First-principles data

r²SCAN+rVV10 predicts that N3 P1 Ti1 (Pm) has a net spin moment of 0.00 μB/atom.
r2SCAN gives Pd6Al2B (P-62m) a net spin moment of 0.00 μB/atom.
PBE gives Cs5 Sb3 Sr2 (I4/mmm) a net spin moment of 0.00 μB/atom.
r²SCAN+rVV10 predicts that ordered Mg0.5Cd0.5Se0.25S0.75 (Pmc21) has a net spin moment of 0.00 μB/atom.
PBE predicts that Ge4 Hf2 Mo3 (P21/c) has a net spin moment of 0.00 μB/atom.
r²SCAN+U predicts that K1 O6 Si2 Ti1 (C2/c) has a net spin moment of 0.00 μB/atom.
r²SCANh gives Cr2Mo2N5 (I4/mmm) a net spin moment of 0.00 μB/atom.
r2SCAN predicts that Be4 Mo1 V1 (F-43m) has a net spin moment of 0.00 μB/atom.
r²SCAN+rVV10 gives ordered KTe0.5Se1.5 (Cc) a net spin moment of 0.00 μB/atom.
r²SCAN+rVV10 gives Cl4 K2 Pd1 (C2/m) a net spin moment of 0.00 μB/atom.
r2SCAN predicts that Tl4NpO5 (I4/m) has a net spin moment of 0.00 μB/atom.
r2SCAN gives As6 La1 Mg7 Na1 (P312) a net spin moment of 0.00 μB/atom.
r2SCAN predicts that HfAuIn (P63/mmc) has a net spin moment of 0.00 μB/atom.
r2SCAN gives Co1 Li1 O2 (P-1) a net spin moment of 0.00 μB/atom.
PBE predicts that Ce1 Si2 Tc1 (Cmcm) has a net spin moment of 0.00 μB/atom.
r2SCAN predicts that Ce1 Fe2 Ni2 Si1 (Cmmm) has a net spin moment of 0.00 μB/atom.
r2SCAN gives Cs1 F1 Fe1 Se1 (Ima2) a net spin moment of 0.00 μB/atom.
r²SCAN+rVV10 predicts that Cd1 Cs2 I4 (P4/nbm) has a net spin moment of 0.00 μB/atom.
r2SCAN predicts that NbRh2B2 (Cc) has a net spin moment of 0.00 μB/atom.
r²SCAN+rVV10 gives As1 La1 O6 Pd1 (P312) a net spin moment of 0.00 μB/atom.
r²SCAN+U predicts that CrCl2 (Pnnm) has a net spin moment of 0.00 μB/atom.
PBE predicts that Nb1 Os1 Si1 (P-62m) has a net spin moment of 0.00 μB/atom.
r2SCAN gives Hf3Nb2Ge3 (P63/mcm) a net spin moment of 0.00 μB/atom.
r²SCAN+U gives Mg3 O8 V5 (C222) a net spin moment of 0.19 μB/atom.